β-Si$_{3}$N$_{4}$(0001) surface terminated with 6.0 NH$_{2}$ and 6.0 NH per nm², band of the antisymmetric Si-N stretch of NH2 bonded to two Si (mixed with the bend of NH bonded to two Si; 2 modes per cell) at the reacting site after the step N-MoF5* + NH3 → N-MoF4(NH2)* + HF (earlier: MoF6 binds at N-H and loses F as HF; one surface proton had also moved), A$_{cell}$ = 1.5 nm² by PBEsol (remark: the product may have lower forms) -> mean length of the stretching bonds 1.822 Å
adsorbed NiCl on the Ni-terminated δ-phase Ni$_{2}$Si(100) slab (lattice parameters b < a < c) with a preadsorbed Si coverage of 15.3 nm⁻², lateral cell area: 1.05 nm² by rev-vdW-DF2 (remark: a bond is so stretched that an adsorbate may be little more than its pieces) -> net Bader charge on the adsorbate -0.93 e, work function change on adsorption 0.16 eV, highest harmonic wavenumber of the adsorbate 263 cm-1
one F atom on free-standing graphene with a divacancy whose 4 rim atoms each carry one H by transition-state theory on HSE06-D3(BJ) on r2SCAN+rVV10 geometries (remark: not checked against measurements; the highest hop lies on one face, not in the crossing; rough, by a factor of ten or more; no tunnelling) -> log10 of the rate of crossing the barrier through the sheet in s⁻¹ (from where it lands, 25 °C) -23.5, log10 of the rate of crossing the barrier through the sheet in s⁻¹ (from where it lands, 400 °C) -3.0
amorphous InGaZnO4 (cooled at 3 K/ps), O atom (bonded to 1 In, 2 Ga and 1 Zn; 2.48 Å from the defect) at an O vacancy (charge +2; the missing O was bonded to 1 Ga and 2 Zn; nearest metals Zn at 2.1 Å, Ga at 2.1 Å, Zn at 2.9 Å, In at 2.9 Å and Ga at 3.1 Å) by r2SCAN (remark: such values missed their lab check; a learned potential made the glass; includes a lasting rearrangement of the glass) -> quadrupole coupling C_Q of ¹⁷O 3.75 MHz, field-gradient asymmetry η 0.62
reaction [B(H$_{2}$PO$_{4}$)(OH)$_{2}$](aq) ⇌ [B(HPO$_{4}$)(OH)$_{2}$]⁻(aq) + H⁺(aq), ligand, in any protonation state: phosphate by PBE0-D3(BJ)/SMD//B3LYP-D4 with no outer waters and a literature proton hydration energy (remark: the same calculation in ωB97M-V/SMD missed its lab check; the method's mean absolute error on like measurements is 4.1 log units) -> pKa at 25 °C 0.2
HfZrO$_{4}$ (Pc), gallium–lanthanum complex ($\mathrm{Ga_{Hf}}$–$\mathrm{La_{Zr}}$), polar orthorhombic phase, Hf and Zr in alternate (001) planes, charge -1, spin 1/2, about C1 symmetry, nucleus: Ga with 5 O at 1.89 to 2.10 Å, part of the defect, 2.69 Å from the atom with the most spin by r2SCAN on HSE06 geometries (remark: this charge is never the stable one) -> quadrupole coupling eQVzz/h of ⁶⁹Ga 15.1 MHz, net spin on the atom (in its Voronoi cell) -0.004 electrons
Ga-As cleavage by aqueous acetic acid in a Ga(OH)$_{2}$(H$_{2}$O)-AsH$_{2}$ cluster representing GaAs, extra explicit waters: 3, etchant: 1 M, path: new group binds to the metal first by r2SCAN-D4/SMD//B3LYP-D4 (remark: this method missed its lab check; includes the metal's uptake of water; the metal may hold too few waters) -> Gibbs energy of the first intermediate relative to the separated reactants (with the bond whole and a new group other than water on the metal, 25 °C) -24.5 kJ/mol, Gibbs energy of the second transition state relative to the separated reactants (H transfer, 25 °C) 40.3 kJ/mol
gas-phase dissociative electron attachment e⁻ + P(SMe)3 → P(SMe)2 + SMe⁻ by PBE0-D3(BJ)//ωB97X-D3(BJ) (remark: not checked against measurements) -> thermochemical threshold energy at 0 K 0.89 eV
MgO (Fm-3m), N on O's site next to Ti on Mg's site, charge +2, spin 1/2, about C2v symmetry, nucleus: O with 6 Mg at 2.05 to 2.11 Å, 3.05 Å from the atom with the most spin, mean of 4 alike by PBEsol on HSE06 geometries -> isotropic ¹⁷O hyperfine coupling a 0.11 MHz, axial ¹⁷O hyperfine coupling b (A∥ = a + 2b) -2.19 MHz, quadrupole coupling eQVzz/h of ¹⁷O 0.23 MHz, net spin on the atom (in its Voronoi cell) 0.012 electrons
amorphous In-Ga oxide (In:Ga = 1:5), O atom (bonded to 3 Ga; 2.93 Å from the defect) at an O vacancy holding one H (charge -1; as H on metal; the missing O was bonded to 3 Ga; nearest metals Ga at 2.0 Å, Ga at 2.2 Å, Ga at 2.2 Å, Ga at 3.4 Å and In at 3.5 Å) by r2SCAN (remark: not checked against measurements; a learned potential made the glass; it may ionize in a larger cell; metals trap two of the electrons, and in HSE06 such forms are almost never as stable as charge +1; without the cell's charged background, about 0.2 eV higher per unit of positive charge; with the core hole its sign may differ) -> initial-state O 1s binding-energy shift (relative to its element's mean in the defect-free film) 0.02 eV, initial-state O 1s binding-energy shift (relative to the same atom without the defect) -0.13 eV
bixbyite In2O3 (Ia-3), N on O's site, net spin 1 μB at charge +2 and 0 μB at charge +1 by DD-r2SCAN + one-dimensional multiphonon theory with HSE06 coupling (remark: one charge is never the lowest (negative U); the host also self-traps holes; the repulsion is overstated; depends on where the coupling is taken; such values missed their lab check badly, and real capture can be far faster) -> direct multiphonon capture cross-section at 300 K (hole capture at charge +1) 1.6e-22 cm²
amorphous In-Zn oxide (In:Zn = 1:5), Zn atom (bonded to 4 O; 3.64 Å from the defect) at an O vacancy holding one H (charge -1; as H on metal; the missing O was bonded to 1 In and 3 Zn; nearest metals Zn at 1.7 Å, Zn at 1.9 Å, In at 2.1 Å, Zn at 2.6 Å and Zn at 2.9 Å) by r2SCAN (remark: not checked against measurements; a learned potential made the glass; it may ionize in a larger cell; metals trap two of the electrons, and in HSE06 such forms are almost never as stable as charge +1; without the cell's charged background, about 0.2 eV higher per unit of positive charge; with the core hole its sign may differ) -> initial-state Zn 1s binding-energy shift (relative to its element's mean in the defect-free film) 0.07 eV, initial-state Zn 1s binding-energy shift (relative to the same atom without the defect) -0.07 eV